DFT (r2SCAN) run on Ba3Y2O6 (Pbam) finished: modulus of rigidity = 36.5 GPa, tensile modulus = 95.3 GPa, negative ratio of transverse to axial strain = 0.31, crystal density = 5.78 g/cm^3, bulk modulus of elasticity = 80.0 GPa, elastic anisotropy (universal index) = 0.68
DFT (r2SCAN) run on orthorhombic Al₃GaLa₂ (Pmm2) finished: σ_abs/V for a small spherical nanoparticle in water at λ = 400–700 nm = 15 μm²/μm³, σ_abs/V for a small spherical nanoparticle in water at λ = 700–1350 nm = 5.6 μm²/μm³
r2SCAN+rVV10 run on rhombohedral Al₃Ba₃As₅ (R3̄c) finished: mean Bader charge on barium atoms = 1.39 e, mean Bader charge on aluminum atoms = 2.00 e, mean Bader charge on arsenic atoms = -2.03 e
DFT (r2SCAN) run on orthorhombic TaScB₄ (Immm) finished: atomic volume = 9.4 Å3/atom
DFT (r2SCAN) run on trigonal TlNaSiF₆ (P312) finished: electron effective mass = 1.00 m₀
r2SCAN+rVV10 run on trigonal Ga₂AgNaCl₈ (P3̄) finished: atomic volume = 25.9 Å3/atom
DFT (r2SCAN) run on tetragonal Al₂Pd₅Ca₃ (P4/mbm) finished: ε2 at 3 eV excluding the intraband (Drude) term = 4.0, ε2 at 5 eV excluding the intraband (Drude) term = 5.0
r2SCAN+rVV10 run on orthorhombic NiTaRb₂S₄ (Fddd) finished: VBM offset between the two spin channels = 0.38 eV, E_CBM(opposite spin) − E_CBM = 1.37 eV
DFT (r2SCAN) run on hexagonal SnGaEu (P6₃/mmc) finished: mean Bader charge on europium atoms = 1.26 e, mean Bader charge on gallium atoms = -0.43 e, mean Bader charge on tin atoms = -0.83 e
DFT (r2SCAN) run on Ba2Pd5P4 (Fmmm) finished: partial DOS of Ba 5d states at EF per eV and Ba atom = 0.26, partial DOS of Pd 4d states at EF per eV and Pd atom = 0.26, partial DOS of P 3p states at EF per eV and P atom = 0.51
hybrid DFT (HSE06) run on trigonal Ru₂CoBa₃O₉ (P3̄m1) finished: maximum magnitude of the atomic-sphere moment μ(Co) = 2.66 μ_B, maximum magnitude of the atomic-sphere moment μ(Ru) = 1.56 μ_B, maximum magnitude of the atomic-sphere moment μ(O) = 0.19 μ_B
r2SCAN+U run on triclinic V₂O₃ (P1̄) finished: shortest V–O distance = 1.89 Å
DFT (r2SCAN) run on monoclinic NiSrGe (C2/m) (remark: metallic, and in good metals electrons carry most of the heat) finished: B/G ratio = 1.87, longitudinal wave speed cL = 4.03 km s⁻¹, sound velocity vT (shear mode) = 2.25 km s⁻¹, average speed of sound = 2.51 km s⁻¹, Debye temperature (ΘD) = 264 K, minimum phonon thermal conductivity = 0.59 W m⁻¹ K⁻¹
DFT (r2SCAN) run on tetragonal InMn₄Zr₅ (P4/mmm) finished: g(EF) = 0.69 per eV per atom
DFT (r2SCAN) run on trigonal IrHfBiO₆ (P3̄1c) finished: partial DOS of Bi 6s states at EF per eV and Bi atom = 0.014, partial DOS of Bi 6p states at EF per eV and Bi atom = 0.074, partial DOS of Hf 5d states at EF per eV and Hf atom = 0.050, partial DOS of Ir 5d states at EF per eV and Ir atom = 1.31, partial DOS of O 2p states at EF per eV and O atom = 0.16
DFT (r2SCAN) run on rhombohedral YAgS₂O₈ (R3̄) finished: average atomic basin volume of silver from Bader analysis = 19.6 Å3, average atomic basin volume of yttrium from Bader analysis = 12.6 Å3, average atomic basin volume of sulfur from Bader analysis = 3.4 Å3, average atomic basin volume of oxygen from Bader analysis = 14.5 Å3
DFT (r2SCAN) run on tetragonal CuPt₁₄Ta (P4/mmm) finished: reflectance trough wavelength = 740 nm, reflectivity at the dip = 68 %
DFT (r2SCAN) run on pyrochlore Pt₂Tl₂O₇ finished: number of 2p electrons per oxygen atom in filled states = 4.9, occupied O 2p band centre relative to the VBM = -3.67 eV
r2SCAN+rVV10 run on Sc3SI4Br3 (P3m1) finished: atomic volume = 32.5 Å3/atom
DFT (r2SCAN) run on orthorhombic MoW₃ (Cmcm) finished: ε2 at 3 eV excluding the intraband (Drude) term = 22, ε2 at 5 eV excluding the intraband (Drude) term = 23
DFT (r2SCAN) run on hexagonal Sn₂Hf₆As (P6̄2m) finished: g(EF) = 0.30 per eV per atom
r2SCAN+U run on monoclinic CuMn₅P₄O₁₆ (P2₁) finished: modulus of rigidity = 38.5 GPa, tensile modulus = 98.2 GPa, negative ratio of transverse to axial strain = 0.28, crystal density = 3.83 g/cm^3, bulk modulus of elasticity = 70.7 GPa, elastic anisotropy (universal index) = 0.40
DFT (r2SCAN) run on tetragonal In₂Ba₃F₁₂ (P4/mbm) finished: incompressibility = 66 GPa
DFT (r2SCAN) run on orthorhombic Zn₅Cu₅Ba₂ (Pmmm) finished: closest Cu–Cu contact distance = 2.54 Å, shortest Cu–Zn distance = 2.57 Å, shortest Ba–Cu distance = 3.21 Å